First-principles data

formula  symmetry  functional  cell volume per atom [Å³/atom]
GaAl2BAs4  Amm2, orthorhombic  r2SCAN meta-GGA  20.5